DFT results

Crystal & System & Method & Remark & Result \\
\hline
otherwise clean Si(001)-2×1 with an in-plane strain of +1.5% & reaction SiH2* → SiH* + H* (decomposition of an adsorbed fragment; the group's H moves to a surface Si atom that is bonded to its site) bridging neighbouring atoms of two dimers in one row (Si and Si), lateral cell area of 2.44 nm² & rev-vdW-DF2//r2SCAN+rVV10 & r2SCAN+rVV10 missed its lab check on barriers; a bare dimer is flat rather than buckled in some state; a state with two lone dangling bonds may have a lower, spin-polarized form; its electronic state is in doubt; on this stretched face a flat dimer may be lower & activation energy Ea 0.76 eV; reverse barrier height Eb,rev 0.62 eV \\
hydroxylated (101) surface of α-cristobalite SiO2, 4.9 OH nm⁻², all single silanols & reaction O-H* + Hf(MeCp)2Me(OMe) → O-Hf(MeCp)2Me* + MeOH (first ligand exchange), lateral cell area of 1.63 nm² & HSE06-D3(BJ)//r2SCAN+rVV10 & r2SCAN+rVV10 missed its lab check on barriers & activation barrier relative to the adsorbed state 0.45 eV; ETS − E(separated reactants) -0.77 eV; reverse reaction barrier relative to the adsorbed product state 0.82 eV; max(Ej − Ei) over all states i and later states j of the reaction path, including the desorbed state 0.70 eV \\